Calculated properties

InTl3Fr2Cl6 (Amm2) / DFT (PBEsol) (remark: without LO-TO splitting) / highest Γ-point phonon frequency: 157 cm⁻¹